DFT-PBEsol predicts that a Pb adatom on Mo(110) (remark: the same calculation in r2SCAN+rVV10 missed its lab check on metal adatoms) has an E_ads (vs. isolated atom, negative = bound) of -4.321 eV.
DFT-PBEsol gives a single Ti adatom on Ti(0001) at +1.5% biaxial strain (remark: the same calculation in r2SCAN+rVV10 missed its lab check on metal adatoms) an E_ads (vs. isolated atom, negative = bound) of -5.002 eV.
DFT-PBEsol gives an In adatom on bare MgO(100) (remark: the same calculation in r2SCAN+rVV10 missed its lab check on metal adatoms) an E_ads (vs. isolated atom, negative = bound) of -0.767 eV.
DFT-PBEsol predicts that a B adatom on Zn(0001) (remark: not checked against measurements; the adatom is metastable, as it's lower once it enters or rearranges the surface; the adatom is partly embedded, or the surface buckles under it) has an E_ads (vs. isolated atom, negative = bound) of -3.631 eV.
RPBE gives a single Mn adatom on Al(111) under 1.5% of biaxial tension (remark: the same calculation in r2SCAN+rVV10 missed its lab check on metal adatoms) an E_ads (vs. isolated atom, negative = bound) of -1.933 eV.
RPBE predicts that a Ge adatom on Ir(100) (remark: not checked against measurements) has an E_ads (vs. isolated atom, negative = bound) of -5.426 eV.
DFT-PBEsol predicts that a single Na adatom on F-terminated Si(111) (one F per surface Si atom) (remark: the same calculation in r2SCAN+rVV10 missed its lab check on metal adatoms; an idealized termination) has an E_ads (vs. isolated atom, negative = bound) of -2.434 eV.
RPBE predicts that an isolated Al adatom on Rh(111) under 3% biaxial tensile strain (remark: the same calculation in r2SCAN+rVV10 missed its lab check on metal adatoms; the program warned about an electronic state) has an E_ads (vs. isolated atom, negative = bound) of -4.134 eV.
RPBE gives an Ir adatom on bare ZrN(100) (remark: the same calculation in r2SCAN+rVV10 missed its lab check on metal adatoms; the program warned about an electronic state) an E_ads (vs. isolated atom, negative = bound) of -4.830 eV.
r2SCAN+rVV10 gives a single Os adatom supported on a MoTe2 monolayer sheet (remark: this method missed its lab check on metal adatoms; the adatom is metastable, as it's lower once it enters or rearranges the surface) an E_ads (vs. isolated atom, negative = bound) of -2.854 eV.
DFT-PBEsol gives an isolated iron adatom supported on monolayer hexagonal BN (remark: the same calculation in r2SCAN+rVV10 missed its lab check on metal adatoms) an E_ads (vs. isolated atom, negative = bound) of -0.567 eV.
rev-vdW-DF2 predicts that a single Cl adatom supported on a WS2 monolayer sheet (remark: not checked against measurements) has an E_ads (vs. isolated atom, negative = bound) of -0.942 eV.
r2SCAN+rVV10 predicts that a single Os adatom on TiN(111), with a full layer of O in the places of the next N (remark: this method missed its lab check on metal adatoms; the adatom is metastable, as it's lower once it enters or rearranges the surface; an idealized termination) has an E_ads (vs. isolated atom, negative = bound) of -2.846 eV.
RPBE predicts that a Mn adatom on bare RuAl(110) (remark: the same calculation in r2SCAN+rVV10 missed its lab check on metal adatoms) has an E_ads (vs. isolated atom, negative = bound) of -2.960 eV.
RPBE predicts that a Nb adatom on W(100) (remark: the same calculation in r2SCAN+rVV10 missed its lab check on metal adatoms) has an E_ads (vs. isolated atom, negative = bound) of -6.769 eV.
rev-vdW-DF2 predicts that a lone Bi adatom on the Ru(0001)-(1×1)-H surface with H at the fcc sites (remark: the same calculation in r2SCAN+rVV10 missed its lab check on metal adatoms) has an E_ads (vs. isolated atom, negative = bound) of -3.117 eV.
rev-vdW-DF2 predicts that a single Ag adatom on bare WC(0001), ending in W (remark: the same calculation in r2SCAN+rVV10 missed its lab check on metal adatoms) has an E_ads (vs. isolated atom, negative = bound) of -2.755 eV.
DFT-PBEsol predicts that a single Ga adatom on bare GaAs(110) (remark: the same calculation in r2SCAN+rVV10 missed its lab check on metal adatoms) has an E_ads (vs. isolated atom, negative = bound) of -2.188 eV.
r2SCAN+rVV10 predicts that a Na adatom on Pt(111) (remark: this method missed its lab check on metal adatoms; the program warned about an electronic state) has an E_ads (vs. isolated atom, negative = bound) of -3.181 eV.
DFT-PBEsol predicts that a single gold adatom supported on monolayer PtSe2 in the 1T phase (remark: the same calculation in r2SCAN+rVV10 missed its lab check on metal adatoms) has an E_ads (vs. isolated atom, negative = bound) of -1.696 eV.
r2SCAN+rVV10 predicts that a Cu adatom on Fe(100) (remark: this method missed its lab check on metal adatoms) has an E_ads (vs. isolated atom, negative = bound) of -3.480 eV.
RPBE predicts that a H adatom on bare TaC(100) (remark: not checked against measurements) has an E_ads (vs. isolated atom, negative = bound) of -2.260 eV.
DFT-PBEsol predicts that a single germanium adatom supported on monolayer PtS2 in the 1T phase (remark: not checked against measurements) has an E_ads (vs. isolated atom, negative = bound) of -2.218 eV.
r2SCAN+rVV10 predicts that a Sn adatom on bare GaN(10-10) (remark: this method missed its lab check on metal adatoms) has an E_ads (vs. isolated atom, negative = bound) of -2.839 eV.